DFT results

## Y2Ir2Al (Immm), (013) surface
LDA results
specific surface energy: 1.6 J/m^2

## (111) CaNbO$_3$ surface (Pnma, orthorhombic)
r²SCAN+rVV10 results
specific surface energy: 1.7 J/m^2